Ti<sub>5</sub>Pt<sub>3</sub>Si<sub>8</sub> (space group Pm, no. 6) | DFT (PBEsol) | density of states within about 0.4 eV of the Fermi level 0.511 states/eV per atom
Fe<sub>2</sub>Cu<sub>2</sub>InAl (space group P-6m2, no. 187), on the lattice of Pt2Cu2InAl | DFT (PBE) | magnetic moment 0.82 μB per atom
Na<sub>2</sub>NiO<sub>2</sub> (space group I4/mmm, no. 139) | DFT (PBE) | electron effective mass 2.57 electron masses
SnGeS<sub>3</sub>Se (space group P1, no. 1), -1.5% biaxial strain in the (001) plane | SevenNet-l3i5 (machine-learned potential) | volume 28.9 Å³ per atom
zinc aluminate spinel (space group Fd-3m, no. 227), -1.2% biaxial strain in the (001) plane | rSCAN (remark: doubtful) | hole mass (harmonic mean over directions) 0.949 m_e
GaAlSb<sub>2</sub> (space group Cm, no. 8) | vdW-DF-cx | calculated smallest direct gap 0.477 eV
Ta<sub>3</sub>Ga (space group Pm-3n, no. 223) | BLYP | lowest optical phonon at the zone centre (negative if imaginary) -48.20 cm⁻¹
sodium thioantimonite (space group R3c, no. 161) | revPBE+D3(BJ) (remark: doubtful) | electron effective mass 1.33 electron masses
indium fluoride (space group R-3c, no. 167) | PET-OMat-S+D3(BJ) (machine-learned potential) | shear modulus (Hill average) 21.25 GPa | Young's modulus (Hill average) 49.44 GPa | elastic constant C11 44.47 GPa | elastic constant C12 -2.39 GPa | elastic constant C13 24.95 GPa | elastic constant C33 70.66 GPa
InAlAsSb (space group R3m, no. 160) | DFT (PBE) (remark: doubtful) | shear modulus (Hill average) 25.52 GPa | Young's modulus (Hill average) 65.12 GPa | elastic constant C11 86.91 GPa | elastic constant C12 33.05 GPa | elastic constant C13 25.29 GPa | elastic constant C33 94.82 GPa
barium monosilicide (space group Cmcm, no. 63) | DFT (PBEsol) (remark: without LO-TO splitting) | highest zone-center phonon 344 cm⁻¹
BaSrNbZrO6 (space group Pmmm) | r2SCAN meta-GGA | volume 14.0 Å³ per atom
In<sub>3</sub>Al<sub>2</sub>P<sub>5</sub> (space group Imm2, no. 44) | DFT (PBEsol) | electron effective mass 0.12 electron masses
rock-salt lanthanum arsenide (space group Fm-3m, no. 225), -0.5% uniaxial strain along [111] | DFT (PBEsol) (remark: doubtful) | density of states within about 0.2 eV of the Fermi level 0.117 states/eV per atom
In<sub>3</sub>GaSe<sub>2</sub>S<sub>2</sub> (space group R3m, no. 160), -1.5% biaxial strain in the (0001) plane, other dimensions held | PBE+D3(BJ) | mean distance to the nearest neighbour 2.538 Å | shortest distance from In to its first shell of neighbours 2.522 Å | longest distance from In to its first shell of neighbours 2.781 Å
chalcopyrite cadmium silicon arsenide | PBE+D2 | hole mass (harmonic mean over directions) 0.075 m_e